A sheet of FePSe3 (R-3) (3 layers) was studied in LDA (remark: doubtful), where its electronic density of states near the Fermi level (within about 0.2 eV) equals 0.534 states/eV per atom. Within r²SCAN, the (010) surface of Ge5STe4 (Cm) (8.2 Å film) is found to have an electron affinity χ of 4.00 eV. Within PET-MAD-S 1.6 (machine-learned potential), ordered PbS0.8Se0.2 (I4/mmm, tetragonal) is found to have a modulus of rigidity (Hill average) of 26.12 GPa, a modulus of elasticity (Hill average) of 67.56 GPa, a single-crystal elastic constant C11 of 88.58 GPa, a single-crystal elastic constant C12 of 57.05 GPa, a single-crystal elastic constant C13 of 18.24 GPa and a single-crystal elastic constant C33 of 125.9 GPa. The (110) surface of LiSi2N3 (Cmc21) (13.8 Å film) was studied in LAK, where its E_vac − E_VBM equals 5.81 eV. TiWO4 (I-4m2, tetragonal) was studied in GGA-PBEsol, where its a equals 3.903 Å, its lattice parameter c equals 8.537 Å, its theoretical density equals 7.550 g cm⁻³, its avg. NN distance rNN equals 1.953 Å and its shortest nearest-neighbor distance equals 1.952 Å. Within r2SCAN+D3(BJ), YTh3 (Pm-3m) is found to have an electronic density of states near the Fermi level (within about 0.4 eV) of 1.478 states/eV per atom. a ZrSi2-type HfGe2(010) slab (film thickness 22.1 Å) was studied in GGA-PBEsol, where its surface energy σ equals 1.40 J/m2. Within HSE06@PBE, anatase-type ZrO2 is found to have a theoretical electronic band gap of 5.85 eV. In experiments on ZrO2 (phase not stated), the band gap is 5.8 eV (indirect). A neutral Se vacancy (next to 3 Tl) in TlGaSSe (P3m1) (32-atom cell, from the pure elements) was studied in LDA (remark: doubtful: it includes the strain energy of another functional's geometry), where its defect formation enthalpy ΔHf equals 1.19 eV. Within WC, a MnFeSSe(11-20) slab (R3m, rhombohedral) (film thickness 5.2 Å) is found to have an electronic density of states near the Fermi level (within about 0.2 eV) of 0.758 states/eV per atom, a spin polarisation near the Fermi level of -18.20 % and a highest spin moment of any atom of 3.547 μ_B. a WGeSi(100) slab (I4mm, tetragonal) (film thickness 8.2 Å) was studied in LDA, where its electronic density of states near the Fermi level (within about 0.2 eV) equals 0.562 states/eV per atom. Within GGA-PBE, a 4H-Ge(0001) slab (6.7 Å slab, dangling bonds saturated with H) is found to have an E_vac − E_VBM of 4.67 eV. Within GGA-PBE, Ga3Na2 (I4/mmm, tetragonal) (remark: doubtful: it includes the strain energy of another functional's geometry) is found to have a formation energy of -0.07 eV atom⁻¹. Within r2SCAN+rVV10, the (110) surface of TiTaRu2 (Fm-3m) (8.8 Å film) (remark: doubtful: it includes the strain energy of another functional's geometry) is found to have a surface energy σ of 2.67 J/m2. Within r²SCAN, substitutional antimony on the sulfur site in ordered CsNaTe0.5S0.5 (P4mm, tetragonal) (1/4 substitution) is found to have a net spin magnetisation per cell of 1 μ_B and a highest spin moment of any atom of 0.289 μ_B. an AlGa2N3(010) slab (Imm2, orthorhombic) (film thickness 14.3 Å) was studied in r²SCAN (remark: doubtful: it includes the strain energy of another functional's geometry), where its surface energy σ equals 2.12 J/m2. Within vdW-DF-cx, a VTaO5(010) slab (P21/m, monoclinic) (film thickness 5.6 Å) (remark: doubtful: it includes the strain energy of another functional's geometry) is found to have a surface energy σ of 0.74 J/m2. A sheet of Janus PtSSe (3 ML) was studied in optB88-vdW (remark: doubtful), where its E_vac − E_VBM equals 6.17 eV. Within revPBE, a Ru2NbTi(110) slab (P4/mmm, tetragonal) (film thickness 4.3 Å) is found to have a theoretical electronic band gap of 0.00 eV. a PdAg3(111) slab (Pm-3m, cubic) (film thickness 11.8 Å) was studied in RPBE (remark: doubtful: it includes the strain energy of another functional's geometry), where its surface energy σ equals 0.75 J/m2. Within GGA-PBE, a neutral sulfur vacancy in rock-salt YS (Fm-3m, cubic) (simulation box of 32 atoms) is found to have a mean outward displacement of first-shell atoms from the defect site of 0.016 Å and a maximum host-atom displacement of 0.016 Å. an ordered W0.8Mo0.2(010) slab (Fmmm, orthorhombic) (film thickness 6.7 Å) was studied in r²SCAN, where its electronic density of states near the Fermi level (within about 0.2 eV) equals 0.850 states/eV per atom. Within r²SCAN, RbO3Br (R3m, rhombohedral) is found to have a formation energy of -0.72 eV atom⁻¹. Experimentally, it has a formation enthalpy of -367.27 kJ/mol (298 K). Within GGA-PBE, Si substituting for Al in ScAlO3 (R3c) (1 in 8) is found to have a net spin magnetisation per cell of 0.999 μ_B and a highest spin moment of any atom of 0.162 μ_B.